DFT-r2SCAN predicts that BaAg9Zn3 in C2/m, No. 12 has an Im ε_inter at ħω = 0.5 eV of 103, an Im ε_inter at ħω = 0.75 eV of 54, an Im ε_inter at ħω = 1 eV of 41, an Im ε_inter at ħω = 1.25 eV of 33, an Im ε_inter at ħω = 1.5 eV of 21 and an Im ε_inter at ħω = 2 eV of 10. DFT-r2SCAN gives V4Mo2Ru3 in P-3m1, No. 164 an Im ε_inter at ħω = 3 eV of 28 and an Im ε_inter at ħω = 5 eV of 12. DFT-r2SCAN gives BaIn2Sn9 in R-3m, No. 166 an Im ε_inter at ħω = 0.5 eV of 139, an Im ε_inter at ħω = 0.75 eV of 92, an Im ε_inter at ħω = 1 eV of 71, an Im ε_inter at ħω = 1.25 eV of 51, an Im ε_inter at ħω = 1.5 eV of 38 and an Im ε_inter at ħω = 2 eV of 25. DFT-r2SCAN gives Pd4AgB in Immm an Im ε_inter at ħω = 3 eV of 9.7 and an Im ε_inter at ħω = 5 eV of 4.7. DFT-r2SCAN predicts that Mg6PdAg5 in P2/m, No. 10 has an Im ε_inter at ħω = 0.5 eV of 29, an Im ε_inter at ħω = 0.75 eV of 23, an Im ε_inter at ħω = 1 eV of 7.6, an Im ε_inter at ħω = 1.25 eV of 4.5, an Im ε_inter at ħω = 1.5 eV of 5.0 and an Im ε_inter at ħω = 2 eV of 10. DFT-r2SCAN predicts that Hf8Pd3Cu in P4/mmm, No. 123 has an Im ε_inter at ħω = 3 eV of 16 and an Im ε_inter at ħω = 5 eV of 9.9. DFT-r2SCAN gives Cu7Ag in Fmmm, No. 69 an Im ε_inter at ħω = 0.5 eV of 8.2, an Im ε_inter at ħω = 0.75 eV of 2.5, an Im ε_inter at ħω = 1 eV of 1.1, an Im ε_inter at ħω = 1.25 eV of 0.58, an Im ε_inter at ħω = 1.5 eV of 0.38 and an Im ε_inter at ħω = 2 eV of 7.0. DFT-r2SCAN gives Ca2IrAuC in P4/mmm, No. 123 an Im ε_inter at ħω = 3 eV of 7.8 and an Im ε_inter at ħω = 5 eV of 3.8. DFT-r2SCAN gives Sc2HfCu4Si4 in Immm, No. 71 an Im ε_inter at ħω = 3 eV of 18 and an Im ε_inter at ħω = 5 eV of 9.9. DFT-r2SCAN predicts that Y5Zn4Al in P4/mmm, No. 123 has an Im ε_inter at ħω = 0.5 eV of 17, an Im ε_inter at ħω = 0.75 eV of 9.3, an Im ε_inter at ħω = 1 eV of 12, an Im ε_inter at ħω = 1.25 eV of 19, an Im ε_inter at ħω = 1.5 eV of 24 and an Im ε_inter at ħω = 2 eV of 21. DFT-r2SCAN gives ordered Hf0.25Ti0.75 in Pmmn, No. 59 an Im ε_inter at ħω = 0.5 eV of 32, an Im ε_inter at ħω = 0.75 eV of 49, an Im ε_inter at ħω = 1 eV of 40, an Im ε_inter at ħω = 1.25 eV of 37, an Im ε_inter at ħω = 1.5 eV of 32 and an Im ε_inter at ħω = 2 eV of 30. DFT-r2SCAN gives La2Mg3Ag2 in C2/m, No. 12 an Im ε_inter at ħω = 0.5 eV of 77, an Im ε_inter at ħω = 0.75 eV of 59, an Im ε_inter at ħω = 1 eV of 43, an Im ε_inter at ħω = 1.25 eV of 28, an Im ε_inter at ħω = 1.5 eV of 21 and an Im ε_inter at ħω = 2 eV of 14.